Computed values

B2 NiAl in Pm$\bar{3}$m, cubic, tin at the aluminum position ($\mathrm{Sn_{Al}}$)
functional: DFT (PBEsol)
remark: not checked against measurements
trace of the relaxation volume tensor: 7.2 Å³
rate of change of formation energy with (001) in-plane biaxial tensile strain: -54 meV/%
strain coefficient of the formation energy for uniaxial stress along [100], tension positive: -16 meV/%

wurtzite GaN, cobalt interstitial ($\mathrm{Co_{i}}$), energetically preferred configuration in each charge state
functional: DD-r²SCAN
remark: not checked against measurements
relaxation volume ΔV$_{rel}$ of the +1 charge state, Fermi energy at the valence band edge: 9.6 Å³
relaxation volume for q = +1, E$_{F}$ at the CBM: 15.6 Å³
slope of defect formation energy vs. (001) biaxial tensile strain, charge state +1, Fermi level at VBM: -265 meV/%
formation energy strain slope, uniaxial tension ∥ [100], q = +1, E$_{F}$ − E$_{VBM}$ = 0: -89 meV/%

hexagonal La2O3 in P-3m1, Hf on La's site next to a vacancy of La, in the lowest form on its migration path
functional: DFT (PBEsol)
remark: a rival form or path lies close; not checked against measurements
relaxation volume ΔV$_{rel}$ of the -2 charge state, Fermi energy at the valence band edge: -1.6 Å³
relaxation volume for q = -2, E$_{F}$ at the CBM: -2.3 Å³

rock-salt MgO, hydrogen–vacancy defect pair ($\mathrm{H_{i}}$–$\mathrm{V_{Mg}}$), energetically preferred configuration in each charge state
functional: HSEsol
remark: not checked against measurements
relaxation volume ΔV$_{rel}$ of the +1 charge state, Fermi energy at the valence band edge: 2.3 Å³
relaxation volume for q = +1, E$_{F}$ at the CBM: 12.4 Å³

TiSi2 in Fddd, Mn on Si's site, with a the shortest axis and c the longest
functional: DFT (r2SCAN)
ΔV$_{rel}$, 192-site supercell: 4.5 Å³
shortest defect–Si distance: 2.53 Å
QTAIM charge of the Mn defect atom: 0.19 e
local magnetic moment of the Mn defect atom, positive when parallel to the cell's total moment: 3.40 μ_B

ZB InP, vacancy–oxygen defect pair ($\mathrm{V_{In}}$–$\mathrm{O_{P}}$), energetically preferred configuration in each charge state
functional: DFT (r2SCAN)
relaxation volume ΔV$_{rel}$ of the -2 charge state, Fermi energy at the valence band edge: -33.5 Å³
relaxation volume for q = -2, E$_{F}$ at the CBM: -60.9 Å³
slope of defect formation energy vs. (001) biaxial tensile strain, charge state -2, Fermi level at VBM: 130 meV/%
strain derivative of the defect formation energy for uniaxial stress along [110] (tensile strain positive), charge state -2, E$_{F}$ at the VBM, minimum over defect orientations: 43 meV/%
max ∂E$_{form}$/∂ε for [110] uniaxial stress, tension positive, maximum taken over orientations, charge state q = -2, ε$_{F}$ = VBM: 86 meV/%

fluorite-type CoSi2 in Fm-3m, Sb on Co's site
functional: DFT (PBEsol)
remark: not checked against measurements
trace of the relaxation volume tensor: 20.7 Å³
rate of change of formation energy with (001) in-plane biaxial tensile strain: -196 meV/%
strain coefficient of the formation energy for uniaxial stress along [100], tension positive: -61 meV/%

α-quartz SiO2 in P3221, interstitial H next to interstitial O, in its lowest form at each charge
functional: hybrid DFT (HSE06)
remark: not checked against measurements
relaxation volume ΔV$_{rel}$ of the -1 charge state, Fermi energy at the valence band edge: 20.8 Å³
relaxation volume for q = -1, E$_{F}$ at the CBM: 4.0 Å³
slope of defect formation energy vs. (001) biaxial tensile strain, charge state -1, Fermi level at VBM: -68 meV/%
strain derivative of the defect formation energy for uniaxial stress along [100] (tensile strain positive), charge state -1, E$_{F}$ at the VBM, minimum over defect orientations: -48 meV/%
max ∂E$_{form}$/∂ε for [100] uniaxial stress, tension positive, maximum taken over orientations, charge state q = -1, ε$_{F}$ = VBM: -4 meV/%

monoclinic HfO$_{2}$, lead at the hafnium position ($\mathrm{Pb_{Hf}}$), energetically preferred configuration in each charge state
functional: DD-r²SCAN
remark: not checked against measurements
relaxation volume ΔV$_{rel}$ of the +1 charge state, Fermi energy at the valence band edge: 4.5 Å³
relaxation volume for q = +1, E$_{F}$ at the CBM: 5.8 Å³

Pd$_{2}$Si in P$\bar{6}$2m, hexagonal, H at a vacancy trap on the Pd sublattice, minimum-energy V_Pd site, H neighbors: 2 Pd
functional: DFT (r2SCAN)
remark: rough, from a coarse k-mesh
trace of the relaxation volume tensor: -0.4 Å³

c-In$_{2}$O$_{3}$, ruthenium interstitial ($\mathrm{Ru_{i}}$), most stable configuration on the diffusion path
functional: DFT (r2SCAN)
remark: a doubtful electronic state; not checked against measurements
relaxation volume ΔV$_{rel}$ of the +2 charge state, Fermi energy at the valence band edge: 9.8 Å³
relaxation volume for q = +2, E$_{F}$ at the CBM: 20.6 Å³

α-Al$_{2}$O$_{3}$ in R$\bar{3}$c, rhombohedral, tungsten at the aluminum position ($\mathrm{W_{Al}}$), energetically preferred configuration in each charge state
functional: hybrid DFT (HSE06)
remark: not checked against measurements
relaxation volume ΔV$_{rel}$ of the +1 charge state, Fermi energy at the valence band edge: 8.8 Å³
relaxation volume for q = +1, E$_{F}$ at the CBM: 17.0 Å³